An ordered monolayer of the phosphonic acid C18H39O3P (R-PO(OH)2 → RPO3H* + H*, R = octadecyl, H* on a surface anion) on bare rutile SnO2(110) was studied in BEEF-vdW on rev-vdW-DF2 geometries (remark: not checked against measurements; sensitive to the slab's thickness; a small difference, which magnifies errors; at one density or more, not every molecule is bonded to the surface; at one density or more, protons moved, so the layer isn't quite the equation's product; at one density or more, a proton has passed between the heads, so the equation gives their average form), where its reaction energy per added molecule (on going from 3.11 to 4.66 per nm², negative if favourable) equals -1.5 eV.
Within LAK + Boltzmann transport with a constant relaxation time, Y2Au2In (P4/mbm) (r2SCAN structure) (remark: the same calculation in r2SCAN missed its lab check on Hall coefficients for a constant mean free path; the mean Hall coefficient's sign depends on the scattering that is assumed; so anisotropic that a polycrystal's value can lie far from the mean) is found to have an ordinary weak-field Hall coefficient at 295 K (negative if electron-like) (field along a) of -0.912 ×10⁻¹⁰ m³/C, an ordinary weak-field Hall coefficient at 295 K (negative if electron-like) (field along c) of -2.08 ×10⁻¹⁰ m³/C and an ordinary weak-field Hall coefficient at 295 K (negative if electron-like) (averaged over directions) of -1.30 ×10⁻¹⁰ m³/C.
The reaction Co(HCOO)2* + 2 H* (on O) → Co vacancy holding 2 H + Co(HCOO)2(g) at a top Co atom (originally bonded to 5 O) on clean CoO(100) slab (1.42 nm^2 surface supercell) was studied in r2SCAN+rVV10 (remark: not checked against measurements; a structure isn't fully relaxed), where its desorption energy of the etch product equals 3.49 eV.
A Zn atom (neighbours O at 1.95, 1.96, 1.99 and 2.01 Å; nearest metal In at 2.89 Å; 2.93 Å from the defect) at interstitial H (charge +1; as a hydroxyl; nearest metals Ga at 2.4 Å, Zn at 2.5 Å, In at 2.9 Å, Zn at 2.9 Å and Zn at 3.0 Å) in underdense amorphous InGaZnO4 of density 5.24 g/cm³ was studied in LAK on r2SCAN geometries (remark: such values missed their lab check; a learned potential made the glass; includes a lasting rearrangement of the glass), where its quadrupole coupling C_Q of ⁶⁷Zn equals 28.5 MHz and its field-gradient asymmetry η equals 0.07.
Within LAK on r2SCAN geometries, an O atom (bonded to 2 Ga and 1 Zn at 1.81 to 2.02 Å) in Ga-Zn-O in the amorphous phase (Ga:Zn at. ratio 5:1) (pristine structure from quench run 2) (remark: such values missed their lab check; a learned potential made the glass) is found to have a quadrupole coupling C_Q of ¹⁷O of 5.82 MHz.
Within r2SCAN+rVV10, the reaction Si-O + HF → Si-F + H-O of one molecule with one Si-O bond in porous organosilicate glass (SiCOH) with two methyl groups to three Si (modelled as Si27C18O45H54) (at one 1.62 Å bond picked as typical, with the attacked Si bonded to 3 O and 1 C, and the leaving O to 2 Si at an angle of 141° to the bond) (remark: the glass is a bond-switching model) is found to have a computed gap of the cell at Γ (before the molecule comes) of 6.33 eV, a computed gap of the cell at Γ (with the molecule beside it, before it reacts) of 6.39 eV, a computed gap of the cell at Γ (at the transition state) of 6.07 eV and a computed gap of the cell at Γ (in the product) of 6.21 eV.
Within r2SCAN on r2SCAN+rVV10 geometries, a surface Ru atom (bonded to 6 Al and 4 Ru, and to N of the adsorbate; 0.2 Å above the adsorbate-free surface's top heavy atom) beside intact adsorbed SiH3(NMe2) on pristine RuAl (110) facet (coverage = 1.00/nm2) (remark: at best metastable, as a reacted form is lower) is found to have a Bader charge of Ru (ground state) of -1.48 e and a Bader charge of Ru (with the core hole, counting its charge) of -1.34 e.
Within DD-PBE0, a doubly H-occupied O vacancy in amorphous indium gallium zinc oxide (In:Ga:Zn = 3:1:1) (mean over sites, Fermi level at the conduction band minimum, against ½O2 and ½H2) (remark: a learned potential made the glass; not checked against measurements) is found to have a formation energy (charge +2) of 2.75 eV and a formation energy (charge 0) of 3.76 eV.